| compound | symmetry | system | theory | remark | most stable charge state at the dislocation core with the Fermi level at mid-gap [e] | equilibrium charge state q in the bulk for E$_F$ = E$_{VBM}$ + E$_g$/2 [e] | charge transition level ε(+2/+1) at the dislocation core, relative to the bulk VBM [eV] | charge transition level ε(+1/0) at the dislocation core, relative to the bulk VBM [eV] | charge transition level ε(0/-1) at the dislocation core, relative to the bulk VBM [eV] | charge transition level ε(-1/-2) at the dislocation core, relative to the bulk VBM [eV] |
|---|---|---|---|---|---|---|---|---|---|---|
| hexagonal carborundum | P6$_3$mc, no. 186 | Si substituting for C at the 90° C-core basal Shockley partial, 4H polytype, Burgers vector 1/3⟨1-100⟩, line along ⟨11-20⟩, glide plane (0001), core structure: glide set, with the single-period reconstruction, one defect per 12.3 Å of line | HSE06 on r2SCAN geometries | not checked against measurements | 0.00 | 0.00 | 0.58 | 0.84 | 2.24 | 2.39 |